Q: What does PBEsol+D3 give for SiGe2N4 [P21/m]?
A: The theoretical smallest direct gap is 2.931 eV.